Calculated properties

rev-vdW-DF2 gives subsurface interstitial F under the Mo(111) surface (the most weakly bound atom of an adsorbed layer of 5.8 F atoms/nm² (3 per cell), with the others left on the surface, most stable site up to 2.15 Å deep) a perpendicular height of fluorine measured from the outermost atoms of the clean surface of -1.61 Å, a r(F–nearest Mo) of 2.07 Å, a nearest-neighbor F–F distance between this atom and the rest of the layer of 3.87 Å and a F Bader charge of -0.79 e.

PBEsol ΔSCF on r2SCAN+rVV10 geometries predicts that a C atom (in C8H24N4Ta; bonded to 3 H and N; one of 8 alike) of the adsorbed product of the step O-H* + Ta(NMe2)5 → O-Ta(NMe2)4* + HNMe2 on a-HfO$_{2}$ (6.7 OH/nm²) (θ = 0.84 nm⁻²) (remark: its lab check passed, but had no case like this; one small patch, and a learned potential made the glass; the product may have lower forms) has a C 1s binding energy (referenced to the vacuum level of the adsorbate-free surface, calibrated to one measured line) of 290.35 eV.

LAK on r2SCAN geometries predicts that a Ga atom (bonded to 4 O; 2.38 Å from the defect) at interstitial H (charge +1; as a hydroxyl; nearest metals Ga at 2.4 Å, Zn at 2.6 Å, Zn at 2.6 Å, Ga at 2.6 Å and Zn at 2.7 Å) in amorphous Ga-Zn oxide (Ga:Zn = 1:1) (remark: such values missed their lab check; a learned potential made the glass) has a quadrupole interaction constant C_Q of the ⁷¹Ga nucleus of -8.8 MHz.

RPBE predicts that Co/ZrN(100) (single adatom, bare surface) (remark: the same calculation in r2SCAN+rVV10 missed its lab check on metal adatoms; the program warned about an electronic state) has an energy change on adsorbing an isolated atom on the surface (negative if bound) of -2.467 eV.